Cs2MoHgF6 [Fm-3m] by GGA-PBE => net magnetic moment 0.2 μB/atom